MgPoO$_{3}$ [Pnma, #62] by r²SCAN → formation energy -1.85 eV per atom